[MS-PBEl] Cu2HgSiSSe3 [Cm], (010) surface, 12.0 Å film: theoretical direct band gap = 0.728 eV
[r2SCAN] Ti3RhCo8 [P2/m] (remark: doubtful): b-axis lattice constant = 3.592 Å, density = 8.333 g/cm3, angle β between the conventional lattice vectors a and c = 107.0 °, mean separation ⟨d⟩ between cobalt and its 12 closest neighbors = 2.561 Å
[MACE-MPA-0 (machine-learned potential)] Hf3 In1 Ti1 (110) [Cmcm, no. 63], 8.1 Å thick film: E_surf = 1.57 J m-2
[r2SCAN] Ag1 Cu2 P1 S4 [Pmn21, no. 31], calcium dopant on a silver site, 1-in-4 replacement: a = 7.739 Å, b-axis lattice constant = 6.455 Å, unit cell dimension c = 6.082 Å, average distance from the dopant site to its 4 nearest neighbors = 2.750 Å, relative change in volume per atom = 2.840 %
[PBEsol] chalcopyrite cadmium germanium arsenide, beryllium dopant on a cadmium site, 1-in-8 replacement: theoretical energy gap between occupied and unoccupied states = 0.000 eV
[HSE06] Ca1 Pt1 Zn3, (110)-cut slab, film thickness ca. 10 Å, Miller indices {112} referred to the underlying tetragonal lattice: density of states N(E) averaged over approximately E_F ± 0.2 eV = 0.320 states/eV per atom
[PET-MAD-S 1.6 (machine-learned potential)] S1 Se1 Tl4 [P-1, no. 2]: Voigt–Reuss–Hill shear modulus = 9.33 GPa, Hill-averaged Young's modulus = 23.88 GPa, ν_H = 0.280, polycrystalline longitudinal sound velocity = 1.949 km s⁻¹, polycrystalline transverse sound velocity = 1.077 km s⁻¹, Debye temperature Θ_D from the average sound velocity = 112.6 K
[LDA] Ag1 Au2 In1 [I-4m2, no. 119] (remark: doubtful: it includes the strain energy of another functional's geometry): formation energy per atom = -0.15 eV/atom
[SOGGA11-X] CuSe2Br [P21/c], Te substituting for Se (site 1 of 2), 1 in 16: theoretical maximum bandgap in the neighbourhood of the Fermi energy = 3.312 eV, theoretical energy gap between occupied and unoccupied states = 3.312 eV
[HSE06] barium vanadium sulfide [C2221, no. 20]: theoretical electronic band gap = 0.00 eV
[r2SCAN+SOC] In2 P1 Sb1 (100) [Ima2, no. 46], 10.9 Å thick film (remark: doubtful: it includes the strain energy of another functional's geometry): E_surf = 0.49 J m-2
[HSE06] As4 Cd1 Ge1 Si1 Zn1 [I-4, no. 82]: cell volume per atom = 23.4 A^3/atom
[mBJ] HfGeO4 [C2/c], Ta substituting for Hf, 1 in 4: net spin magnetization integrated over the cell = 1 Bohr magnetons, largest local spin magnetic moment μ_spin = 0.840 Bohr magnetons
[PBEsol] trirutile MgBi2O6 (001), 4.9 Å thick film: E_surf = 1.70 J m-2
[HSE06+D3(BJ)] 2H-niobium diselenide [P63/mmc, no. 194]: density of states N(E) averaged over approximately E_F ± 0.4 eV = 0.613 states/eV per atom
[r2SCAN] Ir3Rh [I4/mmm], (100) surface, 5.7 Å film: work function φ = 5.34 eV